rock-salt potassium chloride (space group Fm-3m), K-site Na, 1 in 16; DFT (PBEsol); a-axis length 6.189 Å; ⟨dNN⟩ (dopant site, 6-fold coordination) 2.965 Å; relative change in mean atomic volume -1.612 %
triclinic Ti2NbN3 (space group P-1); DFT-LDA; a-axis length 2.996 Å; b 5.192 Å; cell length c 7.928 Å
fcc nickel, substitutional Cu, 1 in 27; DFT (PBE); a-axis length 3.522 Å; ⟨dNN⟩ (dopant site, 12-fold coordination) 2.500 Å; relative change in mean atomic volume 0.276 %
InGa2Al3As6 (space group P1); DFT (PBE); a-axis length 4.113 Å; b 7.127 Å; cell length c 10.88 Å
monoclinic NbAl5 (space group C2/c), Al-site Zn (next to 10 Al and 2 Nb), 1 in 30; DFT (PBEsol); a-axis length 8.686 Å; b 5.014 Å; cell length c 9.296 Å; ⟨dNN⟩ (dopant site, 12-fold coordination) 2.819 Å; relative change in mean atomic volume -0.027 %
trigonal GaAl2As3 (space group P3m1), As-site Sb (next to 1 Al and 3 Ga), 1 in 12; r2SCAN meta-GGA; a-axis length 4.042 Å; cell length c 9.884 Å; ⟨dNN⟩ (dopant site, 4-fold coordination) 2.590 Å; relative change in mean atomic volume 2.098 %
3C-SiC (space group F-43m); DFT (PBE); a-axis length 4.386 Å; mass per unit volume 3.156 g cm⁻³; average nearest-neighbour interatomic distance 1.899 Å; minimum interatomic distance excluding H atoms 1.899 Å [lab value: a = 4.358 Å (β), density = 3.22 g/cm³ (3C, 300 K)]
SnSi2Ge3 (space group P3m1); DFT (PBEsol); a-axis length 4.065 Å; cell length c 9.962 Å; mass per unit volume 4.576 g cm⁻³; average nearest-neighbour interatomic distance 2.441 Å; minimum interatomic distance excluding H atoms 2.407 Å
trigonal MgCdZn4O6 (space group P3m1), O-site N (site 3 of 6), 1 in 18; DFT-LDA; a-axis length 3.239 Å; cell length c 15.95 Å; ⟨dNN⟩ (dopant site, 4-fold coordination) 1.937 Å; relative change in mean atomic volume 0.000 %
trigonal ordered Sn0.5Si1.5Ge3Pb (space group P31m), Pb-site Ga, 1 in 6; r2SCAN meta-GGA; a-axis length 7.109 Å; cell length c 6.885 Å; ⟨dNN⟩ (dopant site, 4-fold coordination) 2.429 Å; relative change in mean atomic volume -2.539 %
GeSiN2O (space group Cm); DFT (PBE); a-axis length 5.674 Å; b 9.167 Å; cell length c 5.034 Å; β (conventional cell) 90.52 degrees
rock-salt indium nitride; DFT (PBEsol); a-axis length 4.640 Å; mass per unit volume 8.563 g cm⁻³; average nearest-neighbour interatomic distance 2.320 Å; shortest interatomic distance d_min 2.320 Å [lab value: InN (wurtzite, P63mc): density = 6.88 g/cm³ (300 K)]
CuPt-ordered In0.5Ga0.5As; DFT (PBE); a-axis length 4.221 Å; cell length c 20.73 Å; mass per unit volume 5.208 g cm⁻³; average nearest-neighbour interatomic distance 2.537 Å; shortest interatomic distance d_min 2.484 Å
wurtzite AlN (space group P63mc), Ga substituting for Al, under +2.4% of biaxial strain in the (0001) plane, 1 in 36; DFT (PBEsol); a-axis length 3.189 Å; cell length c 4.915 Å; ⟨dNN⟩ (dopant site, 4-fold coordination) 1.964 Å; relative change in mean atomic volume 0.205 %
orthorhombic CoCuBC (space group Amm2); DFT (PBEsol); a-axis length 2.707 Å; b 3.281 Å; cell length c 7.257 Å
rhombohedral IrRu (space group R-3m); DFT (PBEsol); a-axis length 2.681 Å; cell length c 13.21 Å
monoclinic ordered Hf0.25Ti0.75N (space group C2/m); DFT (PBEsol); a-axis length 10.03 Å; b 3.035 Å; cell length c 5.270 Å; β (conventional cell) 99.91 degrees
monoclinic Ni2Cu3 (space group C2/m); DFT (PBE); a-axis length 7.946 Å; b 3.583 Å; cell length c 5.627 Å; mass per unit volume 8.979 g cm⁻³; average nearest-neighbour interatomic distance 2.511 Å; β (conventional cell) 134.7 degrees
Ta2O5 (space group Pbam); DFT (PBEsol); a-axis length 5.698 Å; b 11.97 Å; cell length c 3.572 Å
orthorhombic HfPtS2Se2 (space group Imm2), Hf-site Ta, 1 in 4; DFT (PBE); a-axis length 7.325 Å; b 7.506 Å; cell length c 9.882 Å; ⟨dNN⟩ (dopant site, 6-fold coordination) 2.556 Å; relative change in mean atomic volume -2.079 %
tetragonal ordered Hf0.5Ti0.5N (space group P4/mmm); r2SCAN meta-GGA; a-axis length 3.111 Å; cell length c 4.396 Å; mass per unit volume 9.928 g cm⁻³; average nearest-neighbour interatomic distance 2.198 Å; shortest interatomic distance d_min 2.198 Å
trigonal CoIr2Si6 (space group P-3m1), Si-site Ga (next to 4 Ir and 6 Si), 1 in 24; DFT (PBE); a-axis length 3.888 Å; cell length c 10.12 Å; ⟨dNN⟩ (dopant site, 10-fold coordination) 2.741 Å; relative change in mean atomic volume 0.098 %
rhombohedral Ti2NbTa2C5 (space group R3m), Ta-site Hf (site 2 of 2), 25% Hf; DFT (PBEsol); a-axis length 3.120 Å; cell length c 38.07 Å; ⟨dNN⟩ (dopant site, 6-fold coordination) 2.261 Å; relative change in mean atomic volume 1.096 %
monoclinic NbW3Se8 (space group Pm); r2SCAN+D3(BJ); a-axis length 5.999 Å; b 3.326 Å; cell length c 12.70 Å; mass per unit volume 8.394 g cm⁻³; average nearest-neighbour interatomic distance 2.551 Å; β (conventional cell) 94.85 degrees
monoclinic ordered Zr0.25Ti0.75Si2 (space group Cm); DFT (PBEsol); a-axis length 7.120 Å; b 7.165 Å; cell length c 7.080 Å
FeCo, slab cut parallel to the (110) plane, about 10 Å thick; DFT (PBEsol); a-axis length 2.811 Å; b 3.975 Å; average nearest-neighbour interatomic distance 2.388 Å; thickness between the outermost atoms 7.933 Å
orthorhombic ordered Ge0.25Si0.75 (space group Imm2); DFT (PBEsol); a-axis length 3.869 Å; b 12.76 Å; cell length c 6.685 Å; mass per unit volume 3.157 g cm⁻³; average nearest-neighbour interatomic distance 2.362 Å; minimum interatomic distance excluding H atoms 2.353 Å
LiGaS2 (space group P3m1); DFT (PBEsol); a-axis length 3.791 Å; cell length c 6.428 Å; mass per unit volume 2.922 g cm⁻³; average nearest-neighbour interatomic distance 2.262 Å; shortest interatomic distance d_min 2.171 Å [lab value: LiGaS2 (Pna21): density = 2.94 g/cm³ (calculated X-ray density)]
triclinic Cd2ZnS2Te (space group P1); DFT (PBEsol); a-axis length 4.174 Å; b 7.932 Å; cell length c 9.961 Å; mass per unit volume 5.217 g cm⁻³; average nearest-neighbour interatomic distance 2.480 Å; mean interatomic distance between sulfur and its 4 nearest neighbouring atoms 2.479 Å
monoclinic ordered CdSe0.4Te0.6 (space group Cm); DFT (PBE); a-axis length 15.13 Å; b 4.568 Å; cell length c 11.17 Å
trigonal Ga3Al3As3SbP2 (space group P31m), Ga-site Si, 1 in 9; r2SCAN meta-GGA; a-axis length 6.933 Å; cell length c 6.542 Å; ⟨dNN⟩ (dopant site, 4-fold coordination) 2.407 Å; relative change in mean atomic volume -0.084 %
monoclinic ordered In0.2Ga0.8P0.2Sb0.8 (space group Cm); DFT (PBEsol); a-axis length 22.29 Å; b 4.288 Å; cell length c 6.037 Å; mass per unit volume 5.446 g cm⁻³; average nearest-neighbour interatomic distance 2.557 Å; β (conventional cell) 105.5 degrees